First-principles data

According to HSE06 ΔSCF, a Si atom (bonded to 3 O at 1.60 to 1.66 Å and 1 C at 1.91 Å; 4.6 Å from the defect's centre; 0.8 Å into the amorphous SiO2 from the interface) at interstitial H (charge +1; at the interface) in a stack of nitrided SiO2 on 4H-SiC(11-20) (remark: atoms' shifts narrowly missed their lab check; one small model of the interface; the frozen core made Si's shifts 12% too large in test molecules; includes this model's interface dipole) has an E_B(Si 2p) − ⟨E_B⟩(Si 2p inside defect-free 4H-SiC) of 2.42 eV.
At the r²SCAN ΔSCF on HSE06 geometries level, a Si atom (bonded to 1 H at 1.48 Å and 3 Si at 2.31 to 2.33 Å; bonded to the added H; 2.1 Å into the Si from the interface) at a Si vacancy with added 3 H (charge +1; 3.3 Å into the Si from the interface) in a stack of SiO2/Si(001) stack (structure 3) (remark: atoms' shifts narrowly missed their lab check; one small model of the interface; a final state kept from drawing electrons into an empty level; the frozen core made Si's shifts 12% too large in test molecules) shows a ΔBE(Si 2p) vs. the interior mean of defect-free Si of 0.10 eV.
According to HSE06 ΔSCF on r²SCAN geometries, B on C's site next to S on C's site in 4H-SiC in P63mc (4H polytype, charge +1, on the C site with 4 Si at 1.89 Å and the C site with 4 Si at 1.88 to 1.90 Å, atom: Si with 2 C at 1.85 Å, 1 B at 1.87 Å and 1 S at 2.20 Å, 1.9 Å from the defect) (remark: such values missed their lab check; the frozen core may make Si's shifts 10 to 20% too large) has a Si 2p core-level shift relative to the same site in the perfect crystal of 0.21 eV and a Si 2p core-level shift with respect to the site-averaged pristine bulk value of 0.19 eV.
At the HSE06 ΔSCF level, a Si atom (bonded to 2 O at 1.68 to 1.69 Å, 1 N at 1.71 Å and 1 Si at 2.36 Å; 1.4 Å from the defect's centre; 0.3 Å into the amorphous SiO2 from the interface) at an O vacancy (charge -2; 0.4 Å into the amorphous SiO2 from the interface) in a stack of Si3N4 with an overlayer of SiO2 (remark: atoms' shifts narrowly missed their lab check; one small model of the interface; the carrier is trapped on other atoms nearby; the frozen core made Si's shifts 12% too large in test molecules) shows a Si 2p binding energy shift with respect to the same atom without the defect of -2.55 eV.
According to HSE06 ΔSCF, a Si atom (bonded to 2 O at 1.66 to 1.75 Å, 1 N at 1.72 Å and 1 Si at 2.58 Å; 1.8 Å from the defect's centre; 1.3 Å into the amorphous Si4O5N2 from the interface) at an N vacancy (charge +1; 0.4 Å into the amorphous Si4O5N2 from the interface) in a stack of Si4O5N2-on-silicon system with (001) substrate orientation (remark: atoms' shifts narrowly missed their lab check; one small model of the interface; atoms move off their sites; the frozen core made Si's shifts 12% too large in test molecules) has a Si 2p binding energy shift with respect to the same atom without the defect of 0.61 eV.
At the PBEsol ΔSCF on HSE06 geometries level, a Si atom (bonded to 1 H at 1.47 Å, 2 O at 1.62 to 1.76 Å and 1 Si at 2.31 Å; bonded to the added H; 0.2 Å into the Si0.75Ge0.25 from the interface) at interstitial H (charge +1; 0.4 Å into the amorphous SiO2 from the interface) in a stack of SiO2 on Si0.75Ge0.25(001) biaxially strained to the Si lattice constant (remark: atoms' shifts narrowly missed their lab check; one small model of the interface; the alloy is an ordered stand-in; includes a wider rearrangement of the stack; the frozen core made Si's shifts 12% too large in test molecules) shows a Si 2p binding energy shift with respect to the same atom without the defect of 0.47 eV, an initial-state Si 2p binding energy shift relative to the same atom in the defect-free structure of 0.62 eV and a Si 2p ΔBE, final-state part (with defect minus without, same atom) of -0.15 eV.
At the r²SCAN ΔSCF on HSE06 geometries level, a Si atom (bonded to 2 O at 1.61 to 1.68 Å, 1 N at 1.80 Å and 1 Si at 2.48 Å; 1.4 Å from the defect's centre; 0.8 Å into the amorphous SiO2 from the interface) at an O vacancy (charge 0; 1.4 Å into the amorphous SiO2 from the interface) in a stack of SiO2 on GaN(1-100) (remark: atoms' shifts narrowly missed their lab check; one small model of the interface; the frozen core made Si's shifts 12% too large in test molecules) shows a Si 2p binding energy shift with respect to the same atom without the defect of -0.65 eV.
At the PBEsol ΔSCF on HSE06 geometries level, a Si atom (bonded to 3 O at 1.56 to 1.59 Å; 4.1 Å from the defect's centre; 0.6 Å into the amorphous SiO2 from the interface) at an O vacancy with added S (charge +6; 2.8 Å into the amorphous InGaZnO4 from the interface) in a stack of amorphous SiO2 on amorphous InGaZnO4 (remark: atoms' shifts narrowly missed their lab check; one small model of the interface; includes a wider rearrangement of the stack; an unsure alignment; atoms move off their sites; the passivant doesn't stay bonded at the defect; the frozen core made Si's shifts 12% too large in test molecules) shows a Si 2p core-level shift with respect to the mean binding energy in the interior of a-SiO2 without the defect of 1.04 eV, an initial-state contribution to the Si 2p core-level shift relative to the mean line position inside defect-free amorphous SiO2 of 1.58 eV and a screening contribution to the Si 2p binding-energy shift with respect to the average inside the a-SiO2 without the defect of -0.54 eV.